Calculated properties

We ran r²SCAN on TaGaAl₂ [I4/mmm] and found that its worst-axis ρ_0λ is 62.1 ×10⁻¹⁶ Ω m².